{"compound": "an isolated pair of neutral S and Re atoms", "system": "lowest electronic state found, classical scattering by the repulsive part of the potential, by centre-of-mass energy", "method": "scalar-relativistic LDA", "remark": "not checked against measurements", "momentum-transfer cross section (at 100 eV) [Å²]": 3.94, "momentum-transfer cross section (at 300 eV) [Å²]": 2.50, "momentum-transfer cross section (at 1000 eV) [Å²]": 1.34, "momentum-transfer cross section (at 3000 eV) [Å²]": 0.688}
{"compound": "amorphous SiO2 with 4.1 OH per nm²", "system": "reaction Mo(CO)6 → Mo(CO)5* + CO at a full inhibitor layer of trimethoxy(phenyl)silane (bound by SiPh(OMe)3 + H* → SiC8H11O2* + CH4O; 2.1 per nm²), 1.45 nm² cell", "method": "rev-vdW-DF2//r2SCAN+rVV10", "remark": "not checked against measurements; from a constrained structure, not a true saddle; one patch of a glass that a learned potential made; the slab has a lower form", "transition-state energy (relative to the separated reactants) [eV]": 1.56, "activation barrier (from the adsorbed state) [eV]": 2.09, "shift of the transition-state energy by the inhibitor (inhibited less uninhibited surface, each at its best site) [eV]": 1.03}
{"compound": "polar orthorhombic Hf0.5Zr0.5O2 (space group 29) with cation-site Y at 6.25% and compensating O vacancies on 1.56% of the O sublattice", "system": "coherent with the (001) plane of the polar phase at -3% biaxial strain, in its own most stable orientation, one SQS supercell (Hf15Zr15Y2O63)", "method": "HSE06 on r2SCAN+rVV10 geometries", "remark": "not checked against measurements", "highest filled level relative to the polar Pca21 film's (aligned at the anions) [eV]": -0.16, "lowest empty level relative to the polar Pca21 film's (aligned at the anions) [eV]": -0.09}
{"compound": "gaseous Ta(NtBu)(NEt2)3", "system": "name: (tert-butylimido)tris(diethylamido)tantalum (TBTDET)", "method": "r2SCAN-D4//ωB97X-D3(BJ)", "remark": "not checked against measurements", "vertical ionization energy [eV]": 6.58, "adiabatic ionization energy [eV]": 6.51}
{"compound": "diffusion of the interstitial H along the Σ13 (510)[001] symmetric tilt grain boundary in diamond-cubic Si", "system": "net charge +1 e", "method": "r²SCAN", "remark": "not checked against measurements; no finite-size charge correction", "migration barrier (along [001]) [eV]": 0.90, "migration barrier (along [1-50]) [eV]": 0.92, "migration barrier in the easiest direction minus the bulk's [eV]": 0.42}
{"compound": "e + Lu(OH)2 → OH + Lu(OH)+ + 2e (dissociative ionization, gas phase)", "method": "r2SCAN-D4//ωB97X-D3(BJ)", "remark": "not checked against measurements", "thermochemical threshold energy at 0 K [eV]": 11.19}
{"compound": "gaseous TaHF4⁻", "system": "doublet, anion of: tetrafluorohydridotantalum", "method": "ωB97X-D3(BJ)", "Ta-H distance [Å]": 1.785, "Ta-F distance (center to ligand) [Å]": 1.950, "smallest F-Ta-F angle [degrees]": 84, "largest F-Ta-F angle [degrees]": 159, "smallest F-Ta-H angle [degrees]": 86, "largest F-Ta-H angle [degrees]": 115}
{"compound": "gas-phase ligand-exchange reaction NbCl5 + SiH(CH3)3 → NbHCl4 + SiCl(CH3)3", "method": "ωB97X-D3(BJ)", "activation entropy at 298 K and 1 bar (from separated reactants, singlet path) [J/(mol K)]": -170.9, "zero-point contribution to the activation enthalpy (from separated reactants, singlet path) [kJ/mol]": 4.1}
{"compound": "the gas-phase dissociation Mo(Me-amd) → Mo + Me-amd", "system": "Me-amd: N,N'-dimethylacetamidinato", "method": "B2GP-PLYP-D3(BJ)//ωB97X-D3(BJ)", "remark": "not checked against measurements", "bond dissociation energy at 0 K [eV]": 2.90}
{"compound": "InGaZnO4", "space_group": "P2/m", "system": "Sn on Ga's site next to interstitial O, with its cations ordered, in its lowest form at each charge", "method": "r²SCAN", "remark": "not checked against measurements", "lowest principal value of the elastic dipole (positive if it expands the crystal) (charge -1, Fermi level at the valence band top) [eV]": 13.9, "middle principal value of the elastic dipole (positive if it expands the crystal) (charge -1, Fermi level at the valence band top) [eV]": 22.0, "highest principal value of the elastic dipole (positive if it expands the crystal) (charge -1, Fermi level at the valence band top) [eV]": 23.7}
{"compound": "reaction SiH2Cl2(g) + SiHCl3(g) → SiHCl2SiCl3(g) + H2(g)", "method": "ωB97X-D3(BJ)", "Si-Si distance (new bond in the first product) [Å]": 2.31, "Si-Si Mayer bond order (new bond in the first product)": 0.90, "Hirshfeld charge on the Si at the reaction site in the first product [e]": 0.25, "H-H distance (new bond in the second product) [Å]": 0.76, "H-H Mayer bond order (new bond in the second product)": 1.00}
{"compound": "polar orthorhombic ZrO2 (space group 29) with cation-site Y at 6.25% and compensating O vacancies on 1.56% of the O sublattice", "system": "uniform switching with polar-spacer interchange, (001) film, ε_biax = -3%, one quasirandom Zr30Y2O63 cell", "method": "HSE06 on r2SCAN+rVV10 geometries", "theoretical band gap (at the transition state) [eV]": 5.04}
{"compound": "In2O3(111) (bixbyite, clean surface)", "system": "surface O atom (bonded to 3 In; 0.4 Å below the surface's top heavy atom; one of 3 alike)", "method": "r2SCAN ΔSCF on r2SCAN+rVV10 geometries", "core-level O 1s binding energy (from the vacuum level, calibrated to one measured line) [eV]": 534.51, "core-level O 1s binding-energy shift (relative to the substrate's own line) [eV]": -0.43, "initial-state part of the O 1s shift (relative to the substrate's own line) [eV]": -0.52, "final-state (screening) part of the O 1s shift (relative to the substrate's own line) [eV]": 0.09}
{"compound": "Th at the Σ11 (113)[1-10] symmetric tilt grain boundary in fcc Ir", "system": "substituting on the most open Ir site, one solute atom per 0.86 nm²", "method": "r²SCAN", "remark": "this method missed its lab check", "segregation energy from a substitutional site in bulk Ir (negative if bound) [eV]": -1.18}
{"compound": "rutile-phase TiO2 containing 1 Al and 1 Ta in place of Ti atoms per 8 formula units", "system": "lowest-energy configuration found, (110) film under -2% biaxial strain, space group Cm", "method": "r2SCAN+rVV10", "remark": "not checked against measurements; for one orientation of the dopants", "effective coordination number of Al": 6, "largest displacement of Al from its ideal site [Å]": 0.01, "mean bond length of Ta [Å]": 1.956, "shortest bond of Ta [Å]": 1.917, "effective coordination number of Ta": 5.9, "largest displacement of Ta from its ideal site [Å]": 0.10}
{"compound": "gas-phase dissociative ionization e⁻ + ZrCl2(NMe2) → ZrCl(NMe2)⁺ + Cl + 2 e⁻", "method": "ωB97M-V//ωB97X-D3(BJ)", "remark": "not checked against measurements", "thermochemical threshold energy at 0 K [eV]": 11.62}
{"compound": "stack of orthorhombic Hf0.5Zr0.5O2 between W(001) electrodes", "system": "IF2", "method": "LAK", "remark": "one small model of the interface; the same calculation in HSE06 failed its lab check on electron barriers", "hole barrier from the Fermi level to the oxide's VBM [eV]": 3.28}
{"compound": "rhombohedral YOF", "system": "sodium at the yttrium position", "method": "DD-RSH-CAM", "remark": "this charge state isn't settled", "distance from the Na atom to its nearest neighbour, F (charge +2) [Å]": 2.15, "displacement of the Na atom from the lattice site (charge +2) [Å]": 0.60, "distance from the Na atom to its nearest neighbour, F (charge +1) [Å]": 2.16, "displacement of the Na atom from the lattice site (charge +1) [Å]": 0.51, "distance from the Na atom to its nearest neighbour, O (charge 0) [Å]": 2.14, "displacement of the Na atom from the lattice site (charge 0) [Å]": 0.47}
{"compound": "reaction Mo((CH3)3CN)2(N(CH3)2)2* → Mo((CH3)3CN)2(N(CH3)2)* + N(CH3)2* on Si-terminated Mo3Si(110)", "method": "rev-vdW-DF2", "remark": "the barrier may be far too high, as the path may not begin at the reactant's lowest pose", "Mo-N distance in the transition state (breaking bond) [Å]": 2.96, "magnitude of the transition state's imaginary frequency (rigid slab) [cm-1]": 93, "net Bader charge on the adsorbate in the transition state [e]": -0.60, "zero-point correction to the forward barrier [eV]": -0.05}
{"compound": "the gas-phase dissociative electron attachment e⁻ + MoHCl2 → MoCl2 + H⁻", "method": "CCSD(T)//ωB97X-D3(BJ)", "remark": "not checked against measurements", "thermochemical threshold energy at 0 K [eV]": 1.74}
{"compound": "indium gallium oxide (amorphous, 1 In per 2 Ga)", "system": "O atom (neighbours Ga at 1.90 Å (which has 5 O), In at 2.04 Å (6 O), In at 2.07 Å (5 O); 3.62 Å from the defect) at an O vacancy (charge 0; the missing O was bonded to 1 In and 2 Ga; nearest metals Ga at 1.4 Å, Ga at 2.0 Å, In at 2.1 Å, Ga at 3.4 Å and Ga at 3.4 Å)", "method": "LAK ΔSCF on r2SCAN geometries", "remark": "not checked against measurements; a learned potential made the glass", "core-level O 1s binding-energy shift (relative to its element's mean in the defect-free film) [eV]": -0.51}
{"compound": "fluorine–bismuth neutral-atom pair in isolation", "system": "lowest electronic state identified", "method": "scalar-relativistic r2SCAN", "highest occupied orbital energy (0.25 Å apart) [eV]": -2.39, "highest occupied orbital energy (0.3 Å apart) [eV]": -2.59, "highest occupied orbital energy (0.35 Å apart) [eV]": -3.77, "highest occupied orbital energy (0.4 Å apart) [eV]": -3.74, "highest occupied orbital energy (0.45 Å apart) [eV]": -4.03, "highest occupied orbital energy (0.5 Å apart) [eV]": -4.68}
{"compound": "aqueous cleavage of the Ge-O bond of GeH2(GeH3)-OH (a cluster model of germanium) by HF with H3O⁺", "system": "microsolvated by 3 additional H2O, c(preassociated etchant) = 1 mol/L, associative path", "method": "PBE0-D3(BJ)/SMD//B3LYP-D4", "remark": "this method missed its lab check; in ωB97M-V/SMD it lies below a neighboring minimum, so is no barrier from that side", "Gibbs energy of the first transition state relative to the separated reactants (Ge-F forms and H transfer, 25 °C) [kJ/mol]": 16.8}
{"compound": "V_Si on the Si–Zr-terminated C49 ZrSi2(001) surface", "system": "bulk-truncated surface", "method": "r²SCAN", "remark": "not checked against measurements; this ideal face wouldn't be stable in equilibrium", "Vineyard attempt frequency (along [100]) [THz]": 17, "magnitude of the saddle's imaginary frequency (along [100]) [THz]": 4.2}
{"compound": "Al7BN8", "space_group": "Cm", "system": "Zr on Al's site, an ordered alloy, on the 4b site with 4 N neighbours at a mean 1.90 Å", "method": "HSE", "remark": "a further charge may be stable; this method missed its lab check", "highest stable charge [e]": 1}
{"compound": "bare Ru(0001) slab", "system": "reaction Ru(chd)(CO)3 → Ru(chd)(CO)2* + CO* (Ru(chd)(CO)3 = tricarbonyl(1,3-cyclohexadiene)ruthenium), cell footprint 1.01 nm²", "method": "r2SCAN+rVV10", "Ru-C distance at the transition state (a bond that the reaction breaks) [Å]": 2.95, "lower bound on the transition state's imaginary frequency [cm-1]": 25, "zero-point correction to the transition-state energy (relative to the separated reactants) [eV]": -0.07}
{"compound": "initially clean Al(111) after adsorption of 14.5 Cl atoms per nm²", "system": "removal of one surface atom as AlCl3(g), simulation cell with a 0.83 nm² cross-section parallel to the surface", "method": "RPBE//r2SCAN+rVV10", "remark": "not checked against measurements; a rebuilt layer, which a real surface needn't reach; an upper bound", "removal energy (at the easiest site found, with any ligands taken from the surface) [eV]": -0.15}
{"compound": "3R-MoS2", "space_group": "R3m", "system": "interstitial B", "method": "HSE", "remark": "a lower state may be missing; a charge may not be stable; this method missed its lab check", "transition level above valence band (+1/0) [eV]": 0.48, "transition level below conduction band (+1/0) [eV]": 0.85, "transition level above valence band (0/-1) [eV]": 0.57, "transition level below conduction band (0/-1) [eV]": 0.77}
{"compound": "hydroxylated m-ZrO2(-111) with 4.5 × 10¹⁴ bridging OH/cm²", "system": "reaction [C2H5O]* + Hf(NMe2)4 → NMe2* + [C2H5O]Hf(NMe2)3 (Hf(NMe2)4 = tetrakis(dimethylamido)hafnium) at a full inhibitor layer of ethanol (bound by EtOH + OH* → C2H5O* + H2O; 4.5 per nm²), cell footprint 1.33 nm²", "method": "HSE06-D3(BJ)//r2SCAN+rVV10", "remark": "not checked against measurements; other bonds change too", "reaction energy (from the separated reactants to the adsorbed products) [eV]": 0.00, "reaction energy (from the separated reactants to the separated products) [eV]": 0.49}
{"compound": "the gas-phase dissociative ionization e⁻ + Rh(allyl)(CO) → Rh(allyl)⁺ + CO + 2 e⁻", "method": "B2GP-PLYP-D3(BJ)//ωB97X-D3(BJ)", "remark": "not checked against measurements", "thermochemical threshold energy at 0 K [eV]": 9.24}
{"compound": "loss of F⁻ from gaseous C2F⁻ to give C2", "system": "parent molecule: fluoroethynyl radical", "method": "ωB97M-V//ωB97X-D3(BJ)", "remark": "not checked against measurements; unsure, as CCSD(T) disagrees", "dissociation energy at 0 K [eV]": 4.84}
{"compound": "gaseous ZnEtF", "system": "name: ethylfluorozinc", "method": "CCSD(T)//ωB97X-D3(BJ)", "remark": "not checked against measurements; the ion is at best metastable; a dipole-bound anion wouldn't show in this basis", "adiabatic electron affinity [eV]": -0.05}